First-principles data

When nitrogen vacancy (V_N) in the vicinity of the Si<sub>3</sub>N<sub>4</sub>/Si(001) interface (distance from interface 1 into the amorphous Si<sub>3</sub>N<sub>4</sub>: 0.3 Å) is calculated with hybrid DFT (HSE06) (remark: one site in one model; one charge is only metastable; the defect moves or rebonds away from this site; this method missed its lab check), the +1/-1 CTL with respect to the VBM of Si is 2.20 eV.

We ran TASK on the Ti_Si–H complex near the Si(001)/Si<sub>4</sub>O<sub>5</sub>N<sub>2</sub> interface (at a depth of 3.1 Å in the Si from interface 1) (remark: one site in one model; one charge is only metastable; the passivant doesn't stay bonded at the defect; includes a wider rearrangement of the stack; not checked against measurements) and found that its +1/0 CTL with respect to the VBM of Si is -0.02 eV.

When a dangling bond on a Si atom bonded to three O, with S added, near the interface of SiO<sub>2</sub> on Si(110) (distance from interface 2 into the amorphous SiO<sub>2</sub>: 4.3 Å) is calculated with HISS (remark: one site in one model; a lower structure may be missing; the same calculation in HSE06 missed its lab check), the 0/-1 CTL with respect to the VBM of Si is 0.94 eV.

When an O vacancy near the interface of HfO2/SiO2 on Si(001) (2.3 Å into the amorphous SiO2 from interface 3, the second interface of SiO2 with HfO2, at a site bonded to 2 Si) is calculated with HISS (remark: one site in one model; includes a wider rearrangement of the stack; not converged with the cell's size; the same calculation in HSE06 missed its lab check), the +2/0 CTL with respect to the VBM of Si is 0.20 eV.